Simulation summary

Task: estimate the r²SCAN-D4//ωB97X-D3(BJ) result for the gas-phase dissociative electron attachment e⁻ + GeF4(NHMe2) → GeF3(NHMe2)⁻ (as loosely held pieces) + F (remark: not checked against measurements).
Answer: thermochemical threshold energy at 0 K 2.17 eV

Q: What does r²SCAN-D4//ωB97X-D3(BJ) give for the gas-phase dissociative electron attachment e⁻ + SiF2(OSiMe3) → SiF2⁻ + OSiMe3 (remark: not checked against measurements)?
A: The thermochemical threshold energy at 0 K is 3.35 eV.

Q: What does B2GP-PLYP-D3(BJ)//ωB97X-D3(BJ) give for the gas-phase dissociative ionization e⁻ + OiPr → Me2CO + H⁺ + 2 e⁻ (parent molecule: isopropoxyl radical) (remark: not checked against measurements)?
A: The thermochemical threshold energy at 0 K is 13.95 eV.

Q: What does ωB97M-V//ωB97X-D3(BJ) give for the gas-phase dissociative electron attachment e⁻ + MoEtCl4 → MoEtCl3⁻ + Cl (remark: not checked against measurements)?
A: The thermochemical threshold energy at 0 K is -0.35 eV.

Q: What does CCSD(T)//ωB97X-D3(BJ) give for the gas-phase dissociative ionization e⁻ + MoFCl4 → MoCl4⁺ + F + 2 e⁻ (remark: not checked against measurements; some of this molecule's thresholds have a large triples correction)?
A: The thermochemical threshold energy at 0 K is 12.12 eV.

Task: estimate the ωB97M-V//ωB97X-D3(BJ) result for the gas-phase electron-impact dissociative ionization e + HfI2 → HfI⁺ + I + 2e (remark: not checked against measurements; includes a large, rough spin-orbit shift; spin-contaminated).
Answer: thermochemical threshold energy at 0 K 10.57 eV

Task: estimate the ωB97M-V//ωB97X-D3(BJ) result for the gas-phase DEA reaction MnH(CO) + e⁻ → Mn(CO)⁻ + H (remark: not checked against measurements; spin-contaminated).
Answer: thermochemical threshold energy at 0 K 1.99 eV

Q: What does B2GP-PLYP-D3(BJ)//ωB97X-D3(BJ) give for the gas-phase ion-pair formation e⁻ + Ge(iPr)Cl3 → GeCl3⁻ + iPr⁺ + e⁻ (remark: not checked against measurements)?
A: The thermochemical threshold energy at 0 K is 6.72 eV.

Task: estimate the CCSD(T)//ωB97X-D3(BJ) result for electron-impact ion-pair formation from gas-phase SiCl2(NH3) giving SiCl(NH3)⁺ and Cl⁻ (remark: not checked against measurements).
Answer: thermochemical threshold energy at 0 K 7.06 eV

Q: What does PBE0-D3(BJ)//ωB97X-D3(BJ) give for electron-impact ion-pair formation from gas-phase PtOCl giving PtO⁺ and Cl⁻ (remark: not checked against measurements; a ground state's spin is unsure)?
A: The thermochemical threshold energy at 0 K is 9.65 eV.

Q: What does ωB97M-V//ωB97X-D3(BJ) give for the gas-phase electron-impact dissociative ionization e + RhCl2Br → RhClBr⁺ + Cl + 2e (remark: not checked against measurements; a ground state's spin is unsure)?
A: The thermochemical threshold energy at 0 K is 11.98 eV.

Task: estimate the B2GP-PLYP-D3(BJ)//ωB97X-D3(BJ) result for the gas-phase ion-pair formation e⁻ + Ta(NtBu)(NH2) → Ta(NH2)⁻ + NtBu⁺ (rearranged) + e⁻ (remark: not checked against measurements; spin-contaminated).
Answer: thermochemical threshold energy at 0 K 12.03 eV

Q: What does CCSD(T)//ωB97X-D3(BJ) give for the ionizing collision of an electron with a free MoF3Cl molecule producing MoF2Cl + F⁺ + 2e (remark: not checked against measurements)?
A: The thermochemical threshold energy at 0 K is 21.84 eV.

Task: estimate the CCSD(T)//ωB97X-D3(BJ) result for the gas-phase DEA reaction WBr5 + e⁻ → WBr4⁻ + Br (remark: not checked against measurements; a large triples correction).
Answer: thermochemical threshold energy at 0 K -0.40 eV

Task: estimate the r²SCAN-D4//ωB97X-D3(BJ) result for the gas-phase dissociative electron attachment e⁻ + ZnMe(NiPr2) → ZnMe + NiPr2⁻ (remark: not checked against measurements).
Answer: thermochemical threshold energy at 0 K 2.26 eV

Q: What does PBE0-D3(BJ)//ωB97X-D3(BJ) give for the gas-phase dissociative ionization e⁻ + Ga(vinyl)3 → Ga(vinyl)2 + C2H3⁺ + 2 e⁻ (remark: not checked against measurements)?
A: The thermochemical threshold energy at 0 K is 12.22 eV.

Q: What does ωB97M-V//ωB97X-D3(BJ) give for the gas-phase dissociative ionization e⁻ + Si(nBu)F2 → Si(nBu)F + F⁺ + 2 e⁻ (remark: not checked against measurements)?
A: The thermochemical threshold energy at 0 K is 22.47 eV.

Q: What does B2GP-PLYP-D3(BJ)//ωB97X-D3(BJ) give for the gas-phase dissociative ionization e⁻ + EtSH → CH3CH2S⁺ (rearranged) + H + 2 e⁻ (parent molecule: ethanethiol) (remark: not checked against measurements)?
A: The thermochemical threshold energy at 0 K is 10.75 eV.

Q: What does CCSD(T)//ωB97X-D3(BJ) give for electron-impact ion-pair formation from gas-phase MoSF giving MoS⁺ and F⁻ (remark: not checked against measurements; some of this molecule's thresholds have a large triples correction; spin-contaminated)?
A: The thermochemical threshold energy at 0 K is 9.63 eV.

Task: estimate the PBE0-D3(BJ)//ωB97X-D3(BJ) result for the gas-phase dissociative ionization e⁻ + GaMe(tBu) → Ga(tBu) + CH3⁺ + 2 e⁻ (remark: not checked against measurements).
Answer: thermochemical threshold energy at 0 K 11.50 eV

Q: What does CCSD(T)//ωB97X-D3(BJ) give for the gas-phase dissociative ionization e⁻ + PtI3 → PtI2⁺ + I + 2 e⁻ (remark: not checked against measurements; includes a large, rough spin-orbit shift)?
A: The thermochemical threshold energy at 0 K is 10.49 eV.

Q: What does B2GP-PLYP-D3(BJ)//ωB97X-D3(BJ) give for the gas-phase dissociative ionization e⁻ + PEt2 → PEt⁺ + C2H5 + 2 e⁻ (remark: not checked against measurements)?
A: The thermochemical threshold energy at 0 K is 10.85 eV.

Q: What does B2GP-PLYP-D3(BJ)//ωB97X-D3(BJ) give for the gas-phase dissociative electron attachment e⁻ + SiF(OEt) → Si(OEt) + F⁻ (remark: not checked against measurements)?
A: The thermochemical threshold energy at 0 K is 3.09 eV.

Q: What does CCSD(T)//ωB97X-D3(BJ) give for the gas-phase dissociative electron attachment e⁻ + InF3(C2H4) → InF2(C2H4)⁻ (as loosely held pieces) + F (remark: not checked against measurements)?
A: The thermochemical threshold energy at 0 K is 1.69 eV.

Q: What does r²SCAN-D4//ωB97X-D3(BJ) give for the gas-phase ion-pair formation e⁻ + InMe2(dmae) → InMe(dmae)⁺ + CH3⁻ + e⁻ (dmae: 2-dimethylaminoethoxo) (remark: not checked against measurements)?
A: The thermochemical threshold energy at 0 K is 8.14 eV.

Q: What does ωB97M-V//ωB97X-D3(BJ) give for the gas-phase DEA reaction CrO2Cl + e⁻ → CrO2⁻ + Cl (remark: not checked against measurements; the double hybrid and the other functionals disagree)?
A: The thermochemical threshold energy at 0 K is 0.97 eV.

Task: estimate the B2GP-PLYP-D3(BJ)//ωB97X-D3(BJ) result for the gas-phase electron-impact dissociative ionization e + CoHF → CoF⁺ + H + 2e (remark: not checked against measurements).
Answer: thermochemical threshold energy at 0 K 11.55 eV

Q: What does CCSD(T)//ωB97X-D3(BJ) give for the ionizing collision of an electron with a free WOBr2 molecule producing WOBr + Br⁺ + 2e (remark: not checked against measurements; some of this molecule's thresholds have a large triples correction; a ground state's spin is unsure)?
A: The thermochemical threshold energy at 0 K is 15.65 eV.

Q: What does PBE0-D3(BJ)//ωB97X-D3(BJ) give for electron-impact ion-pair formation from gas-phase CF2ClBr giving CF2Cl⁺ and Br⁻ (remark: not checked against measurements)?
A: The thermochemical threshold energy at 0 K is 7.96 eV.

Task: estimate the B2GP-PLYP-D3(BJ)//ωB97X-D3(BJ) result for the gas-phase DEA reaction WOCl4(OH2) + e⁻ → WCl4(OH2)⁻ + O (remark: not checked against measurements).
Answer: thermochemical threshold energy at 0 K 4.25 eV

Task: estimate the ωB97M-V//ωB97X-D3(BJ) result for the gas-phase dissociative electron attachment e⁻ + PtO3 → PtO2⁻ + O (remark: not checked against measurements).
Answer: thermochemical threshold energy at 0 K -0.64 eV

Q: What does B2GP-PLYP-D3(BJ)//ωB97X-D3(BJ) give for the gas-phase dissociative ionization e⁻ + HfH2F2 → HfHF2 + H⁺ + 2 e⁻ (remark: not checked against measurements)?
A: The thermochemical threshold energy at 0 K is 16.93 eV.